Calculated properties

PET-OMat-S (machine-learned potential) predicts that In2PSb (P-4m2) has a shear modulus (Hill average) of 23.63 GPa, a Young's modulus (Hill average) of 60.44 GPa, an elastic constant C11 of 83.96 GPa, an elastic constant C12 of 17.86 GPa, an elastic constant C13 of 35.03 GPa and an elastic constant C33 of 66.28 GPa.
PET-OMat-S (machine-learned potential) gives Cu₄WTi (F4̄3m, no. 216) a shear modulus (Hill average) of 61.93 GPa, a Young's modulus (Hill average) of 164.6 GPa, an elastic constant C11 of 249.2 GPa, an elastic constant C12 of 116.4 GPa, an elastic constant C44 of 59.13 GPa and a Poisson's ratio (Hill average) of 0.329.
rVV10 predicts that MoWS₂Te₂ (P6̄m2, no. 187) (remark: doubtful) has a shear modulus (Hill average) of 20.55 GPa, a Young's modulus (Hill average) of 53.84 GPa, an elastic constant C11 of 107.4 GPa, an elastic constant C12 of 67.87 GPa, an elastic constant C13 of 16.39 GPa and an elastic constant C33 of 56.13 GPa.
DFT (PBE) predicts that YF₃ (Pm3̄m, no. 221) has a shear modulus (Hill average) of 28.77 GPa, a Young's modulus (Hill average) of 76.13 GPa, an elastic constant C11 of 190.4 GPa, an elastic constant C12 of 12.27 GPa and an elastic constant C44 of 10.20 GPa.
DFT (PBEsol) gives Hg2Zn2S3Se (P3m1) a shear modulus (Hill average) of 20.67 GPa, a Young's modulus (Hill average) of 55.89 GPa, an elastic constant C11 of 84.79 GPa, an elastic constant C12 of 47.25 GPa, an elastic constant C13 of 47.04 GPa and an elastic constant C33 of 120.8 GPa.
PET-OMAD-S (machine-learned potential) predicts that Ga4InAs5 (R3m) has a shear modulus (Hill average) of 32.83 GPa, a Young's modulus (Hill average) of 83.34 GPa, an elastic constant C11 of 109.2 GPa, an elastic constant C12 of 37.49 GPa, an elastic constant C13 of 31.47 GPa and an elastic constant C33 of 122.6 GPa.
DFT (PBEsol) predicts that Ta₂LiNaO₆ (Fm3̄m, no. 225) (at 2.5 GPa) has a shear modulus (Hill average) of 114.7 GPa, a Young's modulus (Hill average) of 293.2 GPa, an elastic constant C11 of 502.5 GPa, an elastic constant C12 of 78.13 GPa and an elastic constant C44 of 74.07 GPa.
r²SCAN+rVV10 predicts that ZrC (F4̄3m, no. 216) (on the lattice of SnC) has a shear modulus (Hill average) of 38.24 GPa, a Young's modulus (Hill average) of 106.7 GPa, an elastic constant C11 of 195.5 GPa, an elastic constant C12 of 154.7 GPa and an elastic constant C44 of 58.19 GPa. As measured, unstrained ZrC (Fm-3m) has a shear modulus of 172 GPa (single crystal, 298 K). As measured, unstrained ZrC (face-centred cubic, Fm-3m) has a Young's modulus of 380 GPa (293 K).